Simulation summary

At the r2SCAN level, Sc-doped wurtzite AlN with Sc on 41.7% of cation sites ((0001) film, -3% biaxial strain, one Al<sub>28</sub>Sc<sub>20</sub>N<sub>48</sub> SQS, single-domain) (remark: not checked against measurements) shows an out-of-plane d<sub>33</sub>,f of a substrate-clamped film of 5.73 pm/V. According to rev-vdW-DF2//r2SCAN+rVV10, the reaction SiH2(g) → SiH2* (addition to dangling bonds; the Si atom bridges the two sites) at neighbouring atoms of two dimers in one row (bare Si and bare Si) on clean Si(001) 2×1 (A = 2.36 nm² per surface cell) (remark: not checked against measurements; a structure isn't fully relaxed; one of the step's bonds has already formed) has a binding energy before reaction (negative if bound) of -3.29 eV. At the HSE06 level, O vacancy with added N near the amorphous HfO<sub>2</sub>/amorphous InGa<sub>3</sub>Zn<sub>2</sub>O<sub>8</sub> interface (z = 0.2 Å into amorphous HfO<sub>2</sub>, with z = 0 at interface 1) (remark: one site in one model; this method missed its lab check) shows an a<sub>iso</sub> (14N, atom with the most spin, q = +2) of 34.3 MHz. According to r2SCAN, an unsupported nanowire of diameter 0.97 nm with its axis along [10-10], made of WC in P-6m2, hexagonal (36-atom W<sub>18</sub>C<sub>18</sub> repeat unit) (remark: this method missed its lab check on elements' work functions) has an electron work function of 4.35 eV. At the HSE06-D3(BJ)//r2SCAN+rVV10 level, adsorbate-free α-Fe<sub>2</sub>O<sub>3</sub>(01-12) (surface area of 1.35 nm² per cell) shows a valence band maximum of the slab relative to vacuum of -6.78 eV and a slab E<sub>C</sub> relative to the vacuum level of -3.55 eV. According to transition-state theory on r2SCAN+rVV10, TiCl4 adsorbed on a full inhibitor layer of acetylacetone (enol) (bound by Hacac + NH2* → C5H7O2* + NH3; 3.4 per nm²) on amorphous Si3N4 with 4.3 NH2 and 4.3 NH per nm² (1.16 nm² cell, gas at 10 Pa) (remark: not checked against measurements; one patch of a glass that a learned potential made; the slab has a lower form; with estimated vibrations) has a common logarithm of the fraction of sites occupied by the intact molecule at equilibrium at 250 °C, disregarding reactions of -3.5. According to RPBE, V_Co–V_Si complex in CoSi in P2<sub>1</sub>3, cubic (remark: the same calculation in r2SCAN missed its lab check on diffusion in compounds) has an effective E<sub>f</sub> of the defect in stoichiometric material at 300 °C of 2.45 eV. At the rev-vdW-DF2 level, Si-terminated TiSi(210) (lattice constants b < c < a) with adsorbed CCHC shows a shortest adsorbate-to-substrate C–Ti bond distance of 2.01 Å, a shortest adsorbate-to-substrate C–Si bond distance of 2.00 Å, a carbon–carbon bond length in the adsorbate of 1.42 Å and a C–H bond length in the adsorbate of 1.10 Å. According to optB88-vdW//rev-vdW-DF2, the reaction Al(CH3)2ClI* → Al(CH3)2I* + Cl* on Al-terminated θ-CuAl2(001) (remark: the same calculation in rev-vdW-DF2 missed its lab check; a lower path, on which other bonds change too, may exist) has an E<sub>a</sub> from the adsorbed reactant of 0.65 eV. According to rev-vdW-DF2//r2SCAN+rVV10, the removal of one surface atom as SiH4(g) on 4H-SiC(0001), with one H on each top Si atom, after adsorbing 12.2 H per nm² (0.98 nm² cell) (remark: not checked against measurements; a rebuilt layer, which a real surface needn't reach; an upper bound; on the hexagonally stacked one of this polytype's two terraces) has an E<sub>rem</sub>, lowest value among the sites found, any ligands sourced from the surface of 2.41 eV. At the RPBE on rescaled PBEsol geometries level, adsorbed atomic H on the (111) surface of Cu in Fm-3m (unreconstructed, with the B step (close-packed, with a triangular microfacet), on the vicinal (332) surface with terraces 11.7 Å wide, one H per 7.6 Å of step) (remark: not checked against measurements; sensitive to the k-mesh) shows a step binding energy (most stable step site vs. most stable terrace site, positive if the step is favored) of 0.07 eV, a change in step line energy upon H segregation from the terrace to the step edge of -9 meV/Å, a base-10 logarithm of the occupation of the most favourable step site relative to the most favourable terrace site (dilute Boltzmann approximation, 25 °C) of 1.1, a base-10 logarithm of the occupation of the most favourable step site relative to the most favourable terrace site (dilute Boltzmann approximation, 200 °C) of 0.7 and a base-10 logarithm of the occupation of the most favourable step site relative to the most favourable terrace site (dilute Boltzmann approximation, 400 °C) of 0.5. According to HSE06-D3//r2SCAN+rVV10, BF<sub>3</sub> on bare alpha-Al<sub>2</sub>O<sub>3</sub>(0001) (molecular adsorbate, areal density 0.73 nm⁻²) (remark: not checked against measurements; partly dissociated, with a bond stretched by over 18%) has an electronic adsorption energy ΔE<sub>ads</sub>, exothermic negative of -1.63 eV. According to B3LYP-D4/C-PCM, the second transition state in the aqueous cleavage of the Si-O bond of SiF3-OB(OH)3⁻ (a cluster model of borosilicate glass) by water (3 further explicit waters, in pure water, associative path; at this point: H transfer) has an interatomic distance r(Si-O) for the bond to the departing group of 1.629 Å and an imaginary frequency (absolute value) of 666 cm⁻¹. At the B3LYP-D4/C-PCM level, the aqueous cleavage of the Si-O bond of Si(OPO(OH)2)(OSiH3)2-OSiH3 (a cluster model of SiO2) by F⁻ (3 further explicit waters, etchant at 1 mol/L, associative path) (remark: this method missed its lab check) shows a Gibbs energy change at 25 °C on going from the structure at the foot of the ωB97M-V barrier to the one at its top of 19.2 kJ/mol. At the r2SCAN+rVV10 level, polar orthorhombic (Pca21) ZrO<sub>2</sub> ((011) film, biaxial in-plane strain of +3%) shows a density of 5.817 g/cc and an effective polar phonon frequency of 275 cm⁻¹. According to ωB97M-V//r2SCAN+rVV10, the reaction SnCl4 → SnCl3* + Cl* on dried a-SiO<sub>2</sub> with strained, exposed Si sites and 1.4 free OH/nm² (A = 1.45 nm² per cell) (remark: r2SCAN+rVV10 missed its lab check on barriers; an unconfirmed saddle; one patch of a glass that a learned potential made; the slab has a lower form) has an activation barrier from the adsorbed state of 0.63 eV and a TS energy relative to separated reactants of -0.27 eV.